r2SCAN predicts that orthorhombic YNiB$_2$ in Amm2 has a volume of 13.6 A^3/atom.

BEEF-vdW gives tetragonal NbRh$_2$Hg in I4/mmm a volume of 16.6 A^3/atom.